First-principles data

double perovskite Ba2MgTeO6
functional: DFT-LDA
remark: doubtful: it includes the strain energy of another functional's geometry
formation energy per atom: -2.67 eV/atom

Sc10CuAu [I4/mmm]
functional: HSE
formation energy per atom: -0.18 eV/atom

K2MgH3F [Immm]
functional: HSE
computed Eg^dir: 5.046 eV

Nb2TaMo3 [Cmm2]
functional: HSE
computed bandgap: 0.00 eV

Y3AlHf2N4 [Cm]
functional: HSE06+D3(BJ)
computed bandgap: 0.00 eV

Rb2Mg2H4ClF [I4/mmm]
functional: r2SCAN+D4
V/N: 16.0 Å^3/atom

Cs3Tl2InO6 [C2/m]
functional: r²SCAN
a: 6.072 Å
b-axis length: 10.52 Å
c-axis length: 7.005 Å
crystallographic density Dx: 7.891 g/cm^3
mean nearest-neighbour (NN) spacing: 2.452 Å
conventional-cell β: 106.8 deg

Y5ScN6 [C2/m]
functional: TASK
computed bandgap: 1.07 eV